Calculated properties

Crystal; Space group; Case; Theory; Remark; Computed band gap [eV]; measured
monoclinic Na2AuCoO4; No. 6; P = 2 GPa; DFT-HSE06; -; 3.52; -
hexagonal AuRhSe2; No. 194; -; r2SCANh; -; 0.88; -
ZnS; P3m1; at 4 GPa; DFT-HSE06; -; 3.51; ZnS (phase not stated) at ambient pressure: band gap 3.68 eV (300 K, direct)
orthorhombic RhNiCu2Al4; No. 38; -; MN12-SX; -; 0.00; -
Zn4SSePo2; I-42m; +3% uniaxial strain along [110], other dimensions held; DFT-r2SCAN; -; 0.41; -
triclinic YBrClI; No. 2; uniaxial [010] strain of +1%; MS1; -; 3.09; -
orthorhombic Si3GeC2; No. 36; uniaxial [100] strain of +0.5%; HSEsol; -; 1.74; -
trigonal La3TiAl2O9; No. 164; biaxially strained by +3% in the (11-20) plane; DFT-r2SCAN; -; 0.00; -
trigonal Ba2PbS3; No. 164; P-3m1-type order, 17% pairs of dissimilar atoms; DFT-r2SCAN; -; 1.62; -
tetragonal CdCu8; No. 139; -; MS-B86bl; -; 0.00; -
orthorhombic Ga3Al2P4Sb; No. 44; +4.5% biaxial strain parallel to (001), zero out-of-plane strain; GW (G0W0 from r2SCAN); -; 1.51; -
tetragonal CaSO4; No. 88; in the unit cell of CaSeO4; HSE06@PBE; -; 7.53; -
monoclinic RhCo6; No. 12; biaxially strained by +0.5% in the (001) plane; DFT-r2SCAN; -; 0.00; -
triclinic NaGaCl3Br; No. 1; -; DFT-r2SCAN; -; 4.65; -
orthorhombic CaLaCu2Si4; No. 38; -; r2SCAN+rVV10; -; 0.00; -
rock-salt CdO; -; uniaxial [001] strain of -4.5%, laterally clamped; DFT-HSE06; -; 0.86; unstrained CdO (Fm-3m): optical gap 2.1 eV (mostly optical values, may exceed electronic gap)
orthorhombic Cd3CaO4; No. 65; -; DFT-HSE06; -; 1.55; -
monoclinic YbFe2O4; No. 12; -; DFT-r2SCAN; 4f levels left out; 0.84; YbFe2O4 (R-3m): optical gap 0.1 eV (approximate, linear extrapolation of absorption edge, epitaxial film on YSZ, optical absorption)
cubic Sc3BiO; No. 221; in the unit cell of Sc3InO; DFT-r2SCAN; -; 0.00; -
rhombohedral Pb2Hg3S4Se; No. 160; -; DFT-HSE06; -; 0.56; -
rhombohedral La5Y3Sb8; No. 166; biaxially strained by +0.75% in the (0001) plane; vdW-DF3-opt1; -; 0.00; -
monoclinic Ga3Al5PAs7; No. 6; in the unit cell of In3Al5PAs7; PBE0-1/3; -; 2.69; -
monoclinic TiTa2VS8; No. 10; -; HSE03; -; 0.00; -
Ta3WAs4; Cm; -; TM; -; 0.00; -